Computed values

Crystal  Space group  Case  measured  Functional  Remark  Result
YCuSnSe2S  Cc, monoclinic  +1.2% biaxial strain in the (100) plane  -  B3LYP  -  theoretical bandgap energy 2.45 eV
IrRhZnGa  F-43m  -  -  r2SCAN+rVV10+SOC  -  N(E) within ~0.2 eV of E_F 0.240 states/eV per atom; average Fermi velocity 9.005 10⁵ m/s
AgCuIn2Te4  I-42m  +2% biaxial strain in the (001) plane, other dimensions held  -  N12  -  theoretical bandgap energy 0.00 eV
KFeI4  P-4, tetragonal  -  -  HSE06  -  maximum atom-resolved spin moment 3.806 μB
LiYTe2  P4/mmm, tetragonal  -  -  vdW-DF-cx  -  lowest q = 0 optical phonon frequency ν_opt (minus sign if imaginary) 44.93 1/cm
SrCa2Mg6Sb6  P-31m  -  -  sX-LDA  -  theoretical bandgap energy 1.15 eV
antimony trioxide  P-421c, tetragonal  -  Sb2O3 (orthorhombic, Pccn): optical gap = 3.3 eV  mTASK  -  theoretical direct band gap 3.843 eV
ordered MgSe0.5Te0.5  P4/mmm, tetragonal  -  -  vdW-DF2  doubtful  hole effective mass (harmonic mean over directions) 0.335 m₀